Calculated properties

At the SevenNet-0 (machine-learned potential) level, AgAlLiSe₄Sr [C2] shows an excess enthalpy over a mechanical mixture of I222 SrAg₂AlSe₄ and I222 SrLi₂AlSe₄ of -2.095 meV atom⁻¹. According to r2SCAN, AgAl₂Li₃Se₈Sr₂ [P2] (remark: doubtful: it includes the strain energy of another functional's geometry) has an excess enthalpy over a mechanical mixture of I222 SrAg₂AlSe₄ and I222 SrLi₂AlSe₄ of -35.95 meV atom⁻¹.